crystal  symmetry  case  functional  remark  result
C2H3O3PPb  R-3  -  r²SCAN+rVV10  -  ω_max 3200 cm-1; arithmetic mean of the phonon frequencies 829 cm-1; Debye characteristic temperature from the first moment of the phonon spectrum 1591 K; widest phononic band gap 1450 cm-1; zero-point energy 154.2 meV per atom; isochoric specific heat capacity (298 K) 0.428 J/(g K)
BaPdWO6  P312  -  DFT-r2SCAN  -  F_vib(50 K) 65 meV per atom; F_vib(100 K) 63 meV per atom; F_vib(200 K) 51 meV per atom; F_vib(298 K) 32 meV per atom; F_vib(600 K) -62 meV per atom; F_vib(1000 K) -242 meV per atom
IrTe6Cl3  R-3c  -  r²SCAN+rVV10  -  ω_max 205 cm-1; highest Γ-point LO phonon wavenumber 204 cm-1; arithmetic mean of the phonon frequencies 123 cm-1; Debye characteristic temperature from the first moment of the phonon spectrum 237 K; widest phononic band gap 0 cm-1; zero-point energy 22.9 meV per atom
Bi3O5  P-1  mobile holes (h⁺)  r²SCAN with spin–orbit coupling  The undoped crystal's own electrons and holes change the coefficient by 10 μV/K or more up to 10¹⁸ per cm³ at 900 K, and the second set's often at heavier doping and lower temperature too. Those values hang on the gap, and on giving electrons and holes the same relaxation time. r2SCAN usually makes a gap too narrow. HSE06 gives these bands a gap of 2.10 eV  S at carrier concentration 1e+18 cm⁻³ and T = 600 K 734 uV/K; S at carrier concentration 1e+19 cm⁻³ and T = 600 K 536 uV/K; S at carrier concentration 1e+20 cm⁻³ and T = 600 K 338 uV/K; S at carrier concentration 1e+21 cm⁻³ and T = 600 K 140 uV/K
CaYbH2Cl2  P4mm  at 600 K  DFT-r2SCAN  -  phonon thermal conductivity in the a direction inside one 100 nm grain 1.5 W/(m·K); b-axis lattice thermal conductivity of a single 100 nm grain 1.5 W/(m·K); c-axis lattice thermal conductivity of a single 100 nm grain 0.50 W/(m·K)
CdI2-type MgI2  -  temp. 300 K  r²SCAN+rVV10  -  median mean free path Λ of thermal energy carriers 17 nm; median group velocity vg of the heat carriers 1.6 km/s; median phonon lifetime (heat-carrying modes) 10 ps
La2O2Se  P-3m1  temp. 600 K  DFT-r2SCAN  -  lattice component of thermal conductivity (κl) 4.7 W/(m·K); lattice thermal conductivity κl in the absence of isotopic disorder 4.7 W/(m·K); lattice thermal conductivity at a grain size of 100 nm 3.5 W/(m·K); lattice thermal diffusivity αL 2.4 mm²/s; constant-volume volumetric heat capacity ρc_v 1.93 MJ/(m³ K); heat-capacity-weighted relative anharmonic linewidth (% of phonon frequency) 4.0
CdAlSbSe  R3m  -  r²SCAN+rVV10  without LO-TO splitting  maximum zone-center phonon frequency (no LO-TO splitting) 344 cm-1
Cs3KTc2O8  C2/m  -  DFT-r2SCAN  has imaginary modes; may be too low, without LO-TO splitting  ω_max 888 cm-1
Cd2ZnTe2Se  Cmc21  mobile holes (h⁺)  HSE06 with spin–orbit coupling  -  (S²σ/τ)_max at T = 300 K 4.7 ×10¹⁰ W/(m K² s); (S²σ/τ)_max at T = 600 K 14 ×10¹⁰ W/(m K² s); (S²σ/τ)_max at T = 900 K 24 ×10¹⁰ W/(m K² s)
Zn2Ge2As3P  C2  -  DFT-r2SCAN  -  electron–LO-phonon coupling constant αe 0.045; polaron binding energy for electrons 1.6 meV; electron polaron effective mass 0.065 m_0; dimensionless Fröhlich hole–phonon coupling constant 0.090; Eb (hole polaron) 3.2 meV; average ħω_LO 36 meV
B4CO4  I-4  -  DFT-r2SCAN  -  electronic contribution to the dielectric constant 3.63; phonon contribution to the static permittivity 3.89; refractive index n 1.91; refractive index anisotropy (Δn) 0.011; reflectance R (hν < Eg) 0.097; αe 6.69 Å³ per formula unit